DFT results

Task: estimate the HSE06 result for B on Ga's site next to Fe on Ga's site in wurtzite GaN [P63mc] (charge 0, spin 5/2, about C1 symmetry, nucleus: Ga with 4 N at 1.94 to 1.95 Å, 3.17 Å from the atom with the most spin).
Answer: ⁶⁹Ga quadrupolar coupling constant C_Q 4.13 MHz, EFG asymmetry parameter η 0.23, local spin population from Voronoi analysis 0.009 electrons, s-orbital spin population in the atom's PAW sphere 0.002 electrons, N_p↑ − N_p↓ in the atom's PAW sphere 0.005 electrons and d-orbital spin population in the atom's PAW sphere 0.003 electrons

Task: estimate the DD-PBE0 on HSE06 geometries result for a defect pair of Sn replacing Ga and Zn replacing Ga in beta-Ga₂O₃ (charge +1, spin 1/2, on the Ga site with 4 O at a mean 1.84 Å and the Ga site with 6 O at a mean 2.00 Å, about Cs symmetry, nucleus: Ga with 6 O at 1.92 to 2.08 Å, 2.05 Å from the atom with the most spin, mean of 2 alike).
Answer: ⁶⁹Ga quadrupolar coupling constant C_Q 14.5 MHz and local spin population from Voronoi analysis -0.006 electrons